First-principles data

Q: What does LDA give for monoclinic ordered CsNaMg0.5Zn0.5O2 in C2?
A: The volume is 16 Å3/atom.

Q: What does PBEsol give for CaMgInZn2 in F222?
A: The volume is 22 Å3/atom.

Task: estimate the evGW0@r²SCAN result for CsRbHCl in R3m (+1.6% biaxial strain in the (0001) plane, other dimensions held).
Answer: computed min. direct gap 6.405 eV

Task: estimate the DD-r²SCANH result for monoclinic ordered SrZn0.5Cd0.5OTe in Cm.
Answer: computed band-gap energy 3.1 eV

Task: estimate the SevenNet-l3i5 (machine-learned potential) result for orthorhombic Rh2Ni3 in Immm.
Answer: E_f 0.1 eV atom⁻¹

Q: What does r²SCAN give for hexagonal BaCaOS in P63mc?
A: The static dielectric constant κ is 10.

Q: What does PET-OMat-S (machine-learned potential) give for tetragonal SrMg2PtCd in I4mm?
A: The volume is 25 Å3/atom.

Q: What does revTPSS give for SrLaCu2Sb2 in P-3m1?
A: The density of states within about 0.2 eV of the Fermi energy is 0.373 states/eV per atom.

Q: What does HSE06 give for monoclinic In2AlP2As in Cm (at 1.5 GPa)?
A: The lowest ω_opt(Γ) (< 0 if imaginary) is 46.91 1/cm.

Task: estimate the PBEsol result for Cs2Ge2O3 in R-3m.
Answer: E_f -1.5 eV atom⁻¹

Task: estimate the DD-r²SCANH result for MgCd3S4 in P-43m.
Answer: computed band-gap energy 3.3 eV

Task: estimate the LDA result for BeZn2HgTe4 in P-42m.
Answer: computed band-gap energy 0.8 eV